First-principles data

Task: estimate the HSE06 result for neutral Ga_i in AlBaGaS4 (P4/nbm) (28-atom cell, from the pure elements) (remark: doubtful: it includes the strain energy of another functional's geometry).
Answer: ΔE_f 2.1 eV

Q: What does r2SCAN give for neutral V_Zn in CuNiYZn (R3m) (32-atom cell, from the pure elements)?
A: The ΔE_f is 2.0 eV.

Q: What does SG4 give for a neutral Ti vacancy (site 3 of 3) in HfTi6SiC4 (P-6m2) (48-atom cell, from the pure elements) (remark: doubtful: it includes the strain energy of another functional's geometry)?
A: The ΔE_f is 7.9 eV.

Task: estimate the r²SCAN+D3(BJ) result for neutral V_Cd (site 4 of 4) in Cd4S7TeZn4 (Pm) (32-atom cell, from the pure elements).
Answer: ΔE_f 3.7 eV

Q: What does PBEsol give for a neutral Pt-on-Zr antisite in ZrPt6Al (P4/mmm) (32-atom cell, from the pure elements)?
A: The ΔE_f is 4.9 eV.

Task: estimate the r2SCAN result for neutral V_N (site 3 of 5) in CsN9Sr (C2/c) (44-atom cell, from the pure elements).
Answer: ΔE_f 0.4 eV

Task: estimate the MS1 result for neutral Li_i in Br2I4Sn3 (P-3m1) (36-atom cell, from the pure elements) (remark: doubtful: it includes the strain energy of another functional's geometry).
Answer: ΔE_f -0.3 eV

Q: What does rVV10 give for neutral V_W (site 4 of 4) in Se3TeW2 (Pmm2) (24-atom cell, from the pure elements)?
A: The ΔE_f is 3.0 eV.

Q: What does optPBE-vdW give for neutral Ni_Ga in GaNi6Ta (P4/mmm) (32-atom cell, from the pure elements) (remark: doubtful: it includes the strain energy of another functional's geometry)?
A: The ΔE_f is 1.4 eV.

Q: What does r2SCAN give for neutral V_La in Al2BaLaO6 (Fm-3m) (40-atom cell, from the pure elements)?
A: The ΔE_f is 13.6 eV.

Q: What does rev-vdW-DF2 give for neutral Pt_i in HfPtSi (P21/m) (36-atom cell, from the pure elements) (remark: doubtful: it includes the strain energy of another functional's geometry)?
A: The ΔE_f is 3.8 eV.

Q: What does HSE06 give for neutral V_Ir (site 1 of 3) in Hf2Ir5Pt (Pbam) (32-atom cell, from the pure elements) (remark: doubtful: it includes the strain energy of another functional's geometry)?
A: The ΔE_f is 3.4 eV.

Task: estimate the HSE06 result for neutral O_i in AlInSe2 (R3m) (28-atom cell, from the pure elements) (remark: doubtful: it includes the strain energy of another functional's geometry).
Answer: ΔE_f -2.2 eV

Q: What does r2SCAN give for neutral Cu_Ge in AlCuGe (F-43m) (24-atom cell, from the pure elements)?
A: The ΔE_f is 0.1 eV.

Q: What does MS0 give for neutral V_As (site 4 of 6) in As6In8PSb (Cm) (32-atom cell, from the pure elements) (remark: doubtful: it includes the strain energy of another functional's geometry)?
A: The ΔE_f is 2.3 eV.

Q: What does PBEsol give for neutral V_Mo (site 1 of 2) in Co3Mo2Ru3 (P-6m2) (24-atom cell, from the pure elements) (remark: doubtful: the cells may be in different spin or electronic states, so their differences needn't come from the stated change)?
A: The ΔE_f is 3.9 eV.